Calculations on the gas-phase dissociative electron attachment e⁻ + MoCl2(NCMe)2 → MoCl(NCMe)2 + Cl⁻ (NCMe: acetonitrile) with r2SCAN-D4//ωB97X-D3(BJ) (remark: not checked against measurements) yield a thermodynamic threshold (T = 0 K) of -0.81 eV.
With HSE06, we obtain for Bi on Nb's site in ferroelectric LiNbO3 [R3c] (remark: spin-orbit coupling matters here, and is left out; the carriers may be the host's own; a charge may not be stable; the host's gap is unsure) a trap level Et − Ev (4+/0) of 1.17 eV and a trap depth Ec − Et (4+/0) of 3.96 eV.